r²SCAN+rVV10 gives the reaction Si2H6(g) → Si2H5* + H* (dissociative adsorption; Si2H5 goes to the P atom and H to the Ge atom) at the two atoms of one dimer (bare Ge and bare P) on 2×1-reconstructed clean Ge(001) (2.56 nm² cell) a change in activation energy on including ZPE, with the adsorbed state as the initial state of -0.04 eV, a ZPE(TS) − ZPE(separated reactants) of -0.02 eV, a change in zero-point energy on adsorption, before reaction of 0.02 eV and a change in zero-point energy from the separated reactants to the product of 0.03 eV.

rev-vdW-DF2 gives H₂O on Ru(0001) with 1.3 hfac nm⁻² preadsorbed (1.59 nm² cell, hfac: hexafluoroacetylacetonate) a net Bader charge of the adsorbate of 0.10 e, an adsorbate-induced work function change of -0.14 eV and a harmonic ν_max of the adsorbate of 3341 cm^-1.

HSE predicts that polar Pca2₁ HfO₂ with cation-site fractions of 6.25% La and 6.25% V (stress-free, one quasi-random Hf28La2V2O64 cell, single domain, axis 1 the long one and 3 along the polarization as counted from fluorite) (remark: not checked against measurements; functionals disagree widely) has a piezoelectric tensor element e33 of -0.76 C/m2.

GGA-PBEsol predicts that Pd at the fcc Rh Σ5 (210)[001] symmetric tilt GB (one solute atom per 0.81 nm²) (remark: the same calculation in r2SCAN missed its lab check) has an energy change on moving the solute from a substitutional site in bulk Rh to the most stable segregation site of -0.40 eV.